DFT results

- Si, Pd on a lattice site: DD-RSH-CAM d_min(Pd–Si), q = 0 2.31 angstrom, palladium displacement from the lattice site in the 0 charge state 0.26 angstrom, d_min(Pd–Si), q = -1 2.32 angstrom, palladium displacement from the lattice site in the -1 charge state 0.20 angstrom
- 4H-CSi, Pd incorporated on the C sublattice, Wyckoff 2b site, 4-fold coordinated by Si, mean neighbour distance 1.88 Å: r²SCAN d_min(Pd–Si), q = +1 2.25 angstrom, palladium displacement from the lattice site in the +1 charge state 0.41 angstrom, d_min(Pd–Si), q = 0 2.25 angstrom, palladium displacement from the lattice site in the 0 charge state 0.47 angstrom